Calculated properties

Formula	Space group	Theory	Formation energy [eV/atom]	experiment
FeVO4	Cmcm	r2SCAN+U+rVV10	-2.1	FeVO4 (P-1): formation enthalpy -277.72 kcal/mol, or -2.0072 eV/atom (298 K)
As2 Cl4 Te11	No. 5	r2SCAN+D4	-0.2	-
Cr1 Cs1 O7 V2	No. 13	r2SCAN+U	-2.4	-
post-perovskite MgGeO3	-	r2SCAN	-2.2	MgGeO3 (phase not stated): formation enthalpy -1208.3 kJ/mol (298 K)
O4 Sc1 W1	No. 26	r2SCAN+U	-2.8	-
RhIrGa2	Fm-3m	r2SCAN	-0.6	-
B1 Cl1 Na4 O3	No. 187	PBE	-1.8	-
Cs1 F6 Ni2 Rb1	No. 123	r2SCAN+U	-2.6	-
Cr1 Rb3 S4	No. 37	r2SCAN	-1.1	-
LiSiBO4	I-4	r2SCAN+D4	-2.8	-
Ag2 Fe2 Se3 Te1	No. 5	HSE06	-0.3	-
Co8 H1	No. 164	r2SCAN	0.0	-
LaP2	Pnma	r2SCAN	-1.2	-
InOCl	Pmmn	rev-vdW-DF2	-1.5	-
cubic Co3O4	-	r2SCAN+U	-1.3	formation enthalpy -891 kJ/mol (298 K)
Cs1 Fe1 S3 Sn1	No. 63	r2SCAN+rVV10	-0.8	-